Relaxed structures from a DFT study of Au on Ge's site at the Lomer edge dislocation in Ge (Fd-3m)

They can include metastable forms and reference structures, such as a clean host or a free molecule. Learned potentials proposed many of the starting structures, and made any amorphous part.

The defect in the dipole's cell (AuGe559, charge -1), relaxed in r2SCAN:
560
Lattice="19.962 -20.1924 -2.0262 19.9653 20.1924 1.9898 0 0 16.0607" pbc="T T T"
Ge 20.047 -18.037 -0.018
Ge 22.151 -16.591 -0.021
Ge 18.17 -16.55 -0.016
Ge 20.49 -12.272 -0.018
Ge 24.505 -12.276 -0.024
Ge 16.584 -12.211 -0.013
Ge 12.66 -12.067 0.007
Ge 26.574 -10.852 -0.026
Ge 10.643 -10.754 -0.003
Ge 14.669 -10.754 -0.006
Ge 18.56 -10.794 -0.016
Ge 22.503 -10.826 -0.022
Ge 8.648 -6.768 -0.01
Ge 12.646 -6.767 -0.013
Ge 16.524 -6.606 -0.018
Ge 20.404 -6.495 -0.019
Ge 24.435 -6.458 -0.025
Ge 28.56 -6.315 -0.027
Ge 32.654 -6.312 -0.031
Ge 10.646 -5.472 -0.01
Ge 6.782 -5.261 -0.009
Ge 14.513 -5.261 -0.012
Ge 18.367 -5.059 -0.018
Ge 22.347 -5.038 -0.02
Ge 26.407 -4.959 -0.026
Ge 34.809 -4.958 -0.035
Ge 30.606 -4.777 -0.031
Ge 9.402 -1.305 -0.01
Ge 11.897 -1.304 -0.01
Ge 5.632 -0.819 -0.006
Ge 15.667 -0.819 -0.016
Ge 1.597 -0.744 -0.004
Ge 19.694 -0.748 -0.02
Ge 23.721 -0.698 -0.024
Ge 37.489 -0.694 -0.04
Ge 33.397 -0.552 -0.028
Ge 27.809 -0.548 -0.027
Ge 19.682 -19.445 1.989
Ge 22.338 -15.158 1.987
Ge 18.358 -15.132 1.992
Ge 20.397 -13.698 1.989
Ge 24.429 -13.74 1.984
Ge 16.518 -13.582 1.995
Ge 10.645 -9.415 2.003
Ge 14.669 -9.41 1.999
Ge 18.564 -9.397 1.992
Ge 22.507 -9.372 1.985
Ge 26.576 -9.35 1.981
Ge 30.608 -9.341 1.978
Ge 8.629 -8.095 2.001
Ge 12.661 -8.094 1.999
Ge 16.598 -7.969 1.995
Ge 20.498 -7.923 1.989
Ge 24.51 -7.924 1.983
Ge 28.587 -7.831 1.979
Ge 10.649 -4.168 1.997
Ge 6.87 -3.897 1.998
Ge 14.43 -3.896 1.994
Ge 18.184 -3.641 1.989
Ge 22.163 -3.605 1.985
Ge 26.267 -3.499 1.979
Ge 34.946 -3.497 1.972
Ge 30.603 -3.245 1.979
Ge 8.875 -2.594 1.997
Ge 12.423 -2.595 1.997
Ge 5.187 -2.216 2.001
Ge 16.113 -2.215 1.993
Ge 20.064 -2.153 1.989
Ge 24.077 -2.109 1.987
Ge 37.14 -2.11 1.969
Ge 28.239 -1.97 1.982
Ge 32.969 -1.975 1.979
Ge 8.276 1.972 2.001
Ge 13.024 1.972 1.995
Ge 4.104 2.112 2.006
Ge 17.187 2.113 1.989
Ge 21.197 2.154 1.99
Ge 25.14 2.219 1.989
Ge 36.064 2.219 1.98
Ge 28.828 2.6 2.005
Ge 32.38 2.598 2.007
Ge 10.65 3.241 1.998
Ge 6.302 3.495 2.002
Ge 14.993 3.5 1.993
Ge 19.097 3.608 1.99
Ge 23.071 3.646 1.987
Ge 26.823 3.9 1.986
Ge 34.382 3.902 1.982
Ge 8.624 7.822 1.999
Ge 12.67 7.823 1.995
Ge 16.748 7.921 1.991
Ge 20.761 7.923 1.985
Ge 24.667 7.981 1.984
Ge 28.596 8.119 1.992
Ge 10.647 9.332 1.996
Ge 14.68 9.345 1.993
Ge 18.749 9.372 1.988
Ge 22.692 9.4 1.984
Ge 26.585 9.433 1.985
Ge 24.737 13.586 1.978
Ge 16.822 13.74 1.991
Ge 20.856 13.701 1.987
Ge 22.895 15.135 1.983
Ge 18.913 15.158 1.988
Ge 30.604 4.166 2.124
Ge 20.05 -18.037 3.996
Ge 18.172 -16.55 3.998
Ge 22.154 -16.59 3.994
Ge 20.494 -12.27 3.998
Ge 24.507 -12.275 3.992
Ge 16.589 -12.209 4.002
Ge 12.667 -12.068 4.007
Ge 26.575 -10.851 3.99
Ge 10.642 -10.758 4.006
Ge 14.672 -10.751 4.005
Ge 18.564 -10.792 4
Ge 22.506 -10.823 3.994
Ge 8.646 -6.762 4.008
Ge 12.648 -6.761 4.005
Ge 16.527 -6.601 4.005
Ge 20.405 -6.495 3.995
Ge 24.434 -6.459 3.989
Ge 28.559 -6.319 3.987
Ge 32.654 -6.315 3.983
Ge 10.646 -5.468 4.006
Ge 6.78 -5.257 4.007
Ge 14.515 -5.256 4.004
Ge 18.37 -5.055 4.001
Ge 22.348 -5.036 3.994
Ge 26.406 -4.964 3.988
Ge 34.81 -4.962 3.98
Ge 30.606 -4.783 3.985
Ge 9.403 -1.307 4.006
Ge 11.897 -1.306 4.005
Ge 5.635 -0.82 4.01
Ge 15.665 -0.82 4.001
Ge 19.69 -0.751 3.997
Ge 1.604 -0.748 4.013
Ge 23.716 -0.702 3.996
Ge 37.495 -0.697 3.979
Ge 27.81 -0.569 3.993
Ge 33.395 -0.569 3.989
Ge 7.865 0.557 4.009
Ge 13.435 0.558 4.003
Ge 3.758 0.696 4.013
Ge 17.539 0.7 3.997
Ge 21.568 0.751 3.997
Ge 25.588 0.821 3.994
Ge 35.619 0.82 3.984
Ge 29.353 1.286 3.996
Ge 31.853 1.286 3.996
Ge 10.648 4.775 4.005
Ge 6.439 4.956 4.01
Ge 14.854 4.958 4
Ge 18.91 5.039 3.997
Ge 22.885 5.063 3.993
Ge 26.74 5.268 3.992
Ge 34.47 5.268 3.988
Ge 8.598 6.307 4.008
Ge 12.697 6.309 4.003
Ge 16.822 6.459 4
Ge 20.849 6.5 3.995
Ge 24.726 6.61 3.992
Ge 28.599 6.784 3.996
Ge 32.612 6.786 3.996
Ge 14.678 10.846 4.001
Ge 18.749 10.824 3.996
Ge 22.692 10.797 3.991
Ge 26.588 10.779 3.991
Ge 24.66 12.221 3.989
Ge 16.745 12.272 3.997
Ge 20.759 12.273 3.994
Ge 12.667 12.363 4.001
Ge 19.096 16.593 3.995
Ge 23.079 16.555 3.991
Ge 21.199 18.04 3.992
Ge 30.607 5.506 4.06
Ge 19.682 -19.444 6.003
Ge 22.337 -15.158 6.002
Ge 18.358 -15.132 6.005
Ge 20.397 -13.698 6.004
Ge 24.429 -13.74 6
Ge 16.518 -13.583 6.008
Ge 10.645 -9.415 6.01
Ge 14.664 -9.415 6.014
Ge 18.564 -9.397 6.009
Ge 22.506 -9.372 6.002
Ge 26.575 -9.35 5.998
Ge 30.608 -9.342 5.994
Ge 8.628 -8.095 6.014
Ge 12.66 -8.093 6.012
Ge 16.594 -7.973 6.014
Ge 20.498 -7.92 6.006
Ge 24.51 -7.923 6
Ge 28.587 -7.832 5.996
Ge 10.649 -4.168 6.015
Ge 6.871 -3.897 6.017
Ge 14.43 -3.896 6.014
Ge 18.185 -3.64 6.009
Ge 22.161 -3.608 6.003
Ge 26.261 -3.511 5.997
Ge 34.952 -3.505 5.989
Ge 30.604 -3.251 5.993
Ge 8.876 -2.594 6.014
Ge 12.423 -2.595 6.014
Ge 5.189 -2.216 6.018
Ge 16.113 -2.215 6.01
Ge 20.064 -2.153 6.007
Ge 24.074 -2.116 6.003
Ge 37.144 -2.115 5.985
Ge 28.231 -1.987 5.995
Ge 32.977 -1.988 5.99
Ge 8.277 1.972 6.017
Ge 13.022 1.972 6.01
Ge 4.107 2.112 6.021
Ge 17.185 2.113 6.004
Ge 21.193 2.155 6.003
Ge 25.138 2.219 5.998
Ge 36.065 2.22 5.99
Ge 28.825 2.593 5.991
Ge 32.38 2.592 5.991
Ge 10.649 3.241 6.014
Ge 6.303 3.495 6.017
Ge 14.991 3.5 6.008
Ge 19.095 3.609 6.006
Ge 23.067 3.646 6.001
Ge 26.822 3.899 5.996
Ge 34.382 3.901 5.992
Ge 30.603 4.159 5.995
Ge 8.624 7.823 6.015
Ge 12.669 7.824 6.01
Ge 16.745 7.922 6.007
Ge 20.755 7.926 6.002
Ge 24.66 7.984 5.998
Ge 28.583 8.124 5.997
Ge 10.647 9.332 6.012
Ge 14.678 9.346 6.009
Ge 18.745 9.374 6.004
Ge 22.686 9.403 6
Ge 26.578 9.44 5.998
Ge 24.733 13.593 5.997
Ge 16.823 13.738 6.005
Ge 20.855 13.702 6.002
Ge 22.892 15.139 5.999
Ge 18.912 15.159 6.003
Ge 30.606 5.505 7.931
Ge 20.046 -18.037 8.01
Ge 22.15 -16.59 8.009
Ge 18.169 -16.55 8.012
Ge 20.489 -12.272 8.014
Ge 24.504 -12.275 8.008
Ge 16.583 -12.211 8.016
Ge 12.65 -12.08 8.015
Ge 26.574 -10.852 8.006
Ge 10.642 -10.754 8.017
Ge 14.661 -10.763 8.02
Ge 18.559 -10.794 8.016
Ge 22.503 -10.825 8.011
Ge 8.648 -6.768 8.025
Ge 12.646 -6.766 8.023
Ge 16.524 -6.606 8.024
Ge 20.404 -6.494 8.014
Ge 24.433 -6.46 8.009
Ge 28.559 -6.318 8.004
Ge 32.655 -6.314 8
Ge 10.646 -5.471 8.023
Ge 6.782 -5.26 8.024
Ge 14.513 -5.26 8.021
Ge 18.367 -5.058 8.018
Ge 22.347 -5.037 8.013
Ge 26.405 -4.965 8.007
Ge 34.81 -4.962 7.998
Ge 30.606 -4.782 8.002
Ge 9.403 -1.306 8.022
Ge 11.898 -1.305 8.022
Ge 5.635 -0.819 8.026
Ge 15.664 -0.819 8.017
Ge 1.603 -0.747 8.029
Ge 19.69 -0.75 8.013
Ge 23.716 -0.702 8.009
Ge 37.494 -0.697 7.992
Ge 27.809 -0.572 7.996
Ge 33.395 -0.569 7.993
Ge 7.865 0.557 8.025
Ge 13.435 0.56 8.019
Ge 3.757 0.696 8.029
Ge 17.539 0.701 8.013
Ge 21.568 0.752 8.011
Ge 25.587 0.821 8.003
Ge 35.619 0.82 7.994
Ge 29.352 1.283 7.983
Ge 31.852 1.285 7.984
Ge 10.648 4.774 8.021
Ge 6.439 4.957 8.025
Ge 14.853 4.959 8.016
Ge 18.91 5.038 8.013
Ge 22.885 5.063 8.007
Ge 26.74 5.267 8.001
Ge 34.469 5.267 7.997
Ge 8.598 6.307 8.023
Ge 12.697 6.31 8.019
Ge 16.822 6.459 8.015
Ge 20.849 6.5 8.01
Ge 24.726 6.61 8.005
Ge 28.599 6.784 7.997
Ge 32.611 6.785 7.997
Ge 14.679 10.848 8.017
Ge 18.748 10.825 8.013
Ge 22.69 10.799 8.008
Ge 26.586 10.781 8.004
Ge 24.658 12.224 8.006
Ge 16.744 12.274 8.015
Ge 20.757 12.276 8.011
Ge 12.666 12.363 8.019
Ge 19.098 16.59 8.013
Ge 23.081 16.553 8.011
Ge 21.201 18.037 8.011
Ge 30.603 4.161 9.865
Ge 19.673 -19.443 10.017
Ge 22.329 -15.159 10.019
Ge 18.343 -15.134 10.021
Ge 20.388 -13.701 10.021
Ge 24.424 -13.741 10.016
Ge 16.507 -13.584 10.024
Ge 10.645 -9.427 10.031
Ge 14.657 -9.432 10.034
Ge 18.561 -9.399 10.024
Ge 22.505 -9.372 10.018
Ge 26.575 -9.35 10.013
Ge 30.608 -9.341 10.009
Ge 8.631 -8.103 10.031
Ge 12.657 -8.102 10.029
Ge 16.585 -7.984 10.029
Ge 20.495 -7.923 10.021
Ge 24.509 -7.924 10.017
Ge 28.587 -7.83 10.012
Ge 10.649 -4.168 10.03
Ge 6.871 -3.897 10.031
Ge 14.43 -3.896 10.028
Ge 18.186 -3.64 10.024
Ge 22.164 -3.604 10.02
Ge 26.267 -3.502 10.014
Ge 34.947 -3.496 10.007
Ge 30.604 -3.245 10.008
Ge 8.876 -2.594 10.029
Ge 12.423 -2.595 10.029
Ge 5.188 -2.216 10.033
Ge 16.114 -2.215 10.025
Ge 20.065 -2.152 10.022
Ge 24.077 -2.109 10.019
Ge 37.14 -2.109 10.002
Ge 28.237 -1.975 10.006
Ge 32.97 -1.974 10.002
Ge 8.276 1.973 10.032
Ge 13.024 1.972 10.026
Ge 4.104 2.113 10.036
Ge 17.187 2.114 10.02
Ge 21.197 2.155 10.018
Ge 25.138 2.218 10.007
Ge 36.063 2.219 9.999
Ge 28.826 2.596 9.972
Ge 32.379 2.595 9.976
Ge 10.65 3.241 10.029
Ge 6.302 3.496 10.033
Ge 14.993 3.5 10.024
Ge 19.097 3.609 10.021
Ge 23.07 3.647 10.015
Ge 26.822 3.899 10.006
Ge 34.381 3.901 10.003
Ge 8.623 7.822 10.031
Ge 12.67 7.824 10.026
Ge 16.747 7.922 10.023
Ge 20.759 7.924 10.018
Ge 24.664 7.982 10.013
Ge 28.592 8.121 9.998
Ge 10.647 9.332 10.028
Ge 14.68 9.346 10.026
Ge 18.747 9.373 10.021
Ge 22.69 9.402 10.016
Ge 26.582 9.435 10.009
Ge 24.736 13.587 10.019
Ge 16.823 13.739 10.025
Ge 20.856 13.702 10.02
Ge 22.895 15.136 10.019
Ge 18.912 15.159 10.021
Ge 30.59 5.4 11.845
Ge 19.998 -18.033 12.026
Ge 22.123 -16.591 12.025
Ge 18.107 -16.544 12.028
Ge 20.488 -12.272 12.028
Ge 24.504 -12.275 12.023
Ge 16.58 -12.214 12.032
Ge 12.629 -12.126 12.038
Ge 26.573 -10.851 12.021
Ge 14.638 -10.791 12.034
Ge 18.556 -10.795 12.03
Ge 22.502 -10.825 12.025
Ge 8.648 -6.769 12.038
Ge 12.646 -6.767 12.035
Ge 16.524 -6.606 12.033
Ge 20.404 -6.495 12.027
Ge 24.435 -6.458 12.023
Ge 28.559 -6.315 12.019
Ge 32.654 -6.312 12.015
Ge 10.646 -5.472 12.037
Ge 6.783 -5.261 12.038
Ge 14.512 -5.261 12.035
Ge 18.366 -5.059 12.03
Ge 22.347 -5.037 12.026
Ge 26.406 -4.96 12.022
Ge 34.809 -4.957 12.013
Ge 30.606 -4.777 12.018
Ge 9.403 -1.305 12.037
Ge 11.898 -1.304 12.036
Ge 5.632 -0.819 12.042
Ge 15.668 -0.82 12.032
Ge 1.599 -0.744 12.045
Ge 19.696 -0.747 12.029
Ge 23.722 -0.699 12.028
Ge 37.49 -0.693 12.012
Ge 27.806 -0.558 12.013
Ge 33.399 -0.552 12.012
Ge 7.863 0.557 12.039
Ge 13.439 0.559 12.034
Ge 3.754 0.696 12.043
Ge 17.544 0.7 12.027
Ge 21.578 0.752 12.024
Ge 25.598 0.822 12.012
Ge 35.611 0.823 12.005
Ge 29.369 1.296 11.968
Ge 31.838 1.303 11.976
Ge 10.648 4.776 12.036
Ge 6.435 4.956 12.041
Ge 14.857 4.958 12.031
Ge 18.916 5.038 12.029
Ge 22.895 5.061 12.023
Ge 26.753 5.276 12.007
Ge 34.451 5.273 12.004
Ge 8.596 6.307 12.039
Ge 12.699 6.309 12.034
Ge 16.826 6.459 12.032
Ge 20.855 6.498 12.027
Ge 24.732 6.609 12.021
Ge 28.632 6.764 11.994
Ge 32.564 6.751 12.003
Ge 14.679 10.847 12.033
Ge 18.749 10.825 12.029
Ge 22.694 10.796 12.024
Ge 26.598 10.759 12.028
Ge 24.671 12.209 12.025
Ge 16.746 12.273 12.031
Ge 20.761 12.273 12.026
Ge 12.667 12.364 12.034
Ge 19.096 16.594 12.03
Ge 23.08 16.555 12.027
Ge 21.199 18.04 12.027
Ge 19.672 -19.443 14.035
Ge 22.331 -15.159 14.032
Ge 18.347 -15.133 14.037
Ge 20.39 -13.7 14.033
Ge 24.425 -13.741 14.029
Ge 16.51 -13.584 14.04
Ge 10.645 -9.427 14.043
Ge 14.657 -9.432 14.035
Ge 18.562 -9.399 14.037
Ge 22.505 -9.372 14.032
Ge 26.575 -9.349 14.028
Ge 30.608 -9.34 14.024
Ge 8.632 -8.103 14.044
Ge 12.658 -8.102 14.042
Ge 16.585 -7.984 14.037
Ge 20.495 -7.923 14.035
Ge 24.509 -7.924 14.03
Ge 28.587 -7.83 14.026
Ge 10.649 -4.169 14.043
Ge 6.871 -3.898 14.045
Ge 14.43 -3.897 14.042
Ge 18.186 -3.64 14.036
Ge 22.163 -3.606 14.033
Ge 26.267 -3.497 14.028
Ge 34.945 -3.492 14.02
Ge 30.604 -3.237 14.024
Ge 8.876 -2.594 14.043
Ge 12.423 -2.596 14.043
Ge 5.188 -2.217 14.048
Ge 16.114 -2.216 14.04
Ge 20.065 -2.153 14.035
Ge 24.077 -2.113 14.033
Ge 37.141 -2.113 14.016
Ge 28.236 -1.961 14.026
Ge 32.972 -1.962 14.021
Ge 8.269 1.972 14.047
Ge 13.03 1.972 14.041
Ge 17.208 2.114 14.034
Ge 21.247 2.156 14.034
Ge 25.24 2.223 14.027
Ge 35.966 2.224 14.021
Ge 28.956 2.585 14.008
Ge 32.251 2.585 14.021
Ge 10.649 3.242 14.044
Ge 6.291 3.494 14.048
Ge 15.005 3.499 14.038
Ge 19.128 3.607 14.036
Ge 23.136 3.65 14.031
Ge 26.945 3.935 14.025
Ge 34.264 3.934 14.023
Au 30.604 4.433 14.033
Ge 8.623 7.823 14.046
Ge 12.67 7.824 14.041
Ge 16.748 7.922 14.038
Ge 20.762 7.925 14.032
Ge 24.67 7.979 14.029
Ge 28.621 8.065 14.028
Ge 10.647 9.333 14.043
Ge 14.68 9.346 14.04
Ge 18.75 9.373 14.035
Ge 22.695 9.399 14.031
Ge 26.613 9.401 14.028
Ge 30.607 9.423 14.026
Ge 24.737 13.586 14.029
Ge 16.822 13.741 14.039
Ge 20.856 13.701 14.034
Ge 22.895 15.134 14.031
Ge 18.913 15.158 14.035
Ge 4.085 2.114 14.051
Ge 13.437 0.559 16.049
Ge 17.543 0.7 16.043
Ge 21.576 0.752 16.044
Ge 25.597 0.825 16.045
Ge 35.609 0.821 16.035
Ge 14.858 4.958 16.045
Ge 18.919 5.036 16.041
Ge 22.9 5.06 16.038
Ge 26.761 5.274 16.045
Ge 34.454 5.276 16.041
Ge 12.7 6.309 16.048
Ge 16.827 6.457 16.044
Ge 20.859 6.496 16.038
Ge 24.739 6.607 16.036
Ge 14.679 10.847 16.047
Ge 18.75 10.825 16.043
Ge 22.694 10.796 16.037
Ge 26.598 10.759 16.029
Ge 24.671 12.209 16.032
Ge 16.746 12.273 16.045
Ge 20.761 12.273 16.04
Ge 12.667 12.365 16.049
Ge 19.096 16.592 16.043
Ge 23.079 16.554 16.039
Ge 21.199 18.039 16.04
Ge 7.863 0.557 16.054
Ge 3.752 0.695 16.059
Ge 29.369 1.311 16.062
Ge 31.839 1.306 16.067
Ge 10.649 4.775 16.051
Ge 6.436 4.956 16.055
Ge 8.597 6.306 16.052
Ge 28.643 6.759 16.058
Ge 32.579 6.769 16.063
Ge 30.617 5.414 16.211
